DFT results

At the r2SCAN level, LaIrPtAl5 (space group Imm2, #44) shows a number of 5d electrons per lanthanum atom in filled states of 2.1, an occupied La 5d band center relative to the Fermi level of -2.45 eV, a number of 4f electrons per lanthanum atom in filled states of 0.2, an occupied La 4f band center relative to the Fermi level of -1.55 eV, a number of 5d electrons per iridium atom in filled states of 8.2 and an occupied Ir 5d band center relative to the Fermi level of -3.28 eV.
At the r2SCAN+rVV10 level, BaInGe2Se6 (space group C2/c, #15) shows a Bader partial charge averaged over Ba sites of 1.49 e, a Bader partial charge averaged over In sites of 1.18 e, a Bader partial charge averaged over Ge sites of 0.92 e and a Bader partial charge averaged over Se sites of -0.75 e.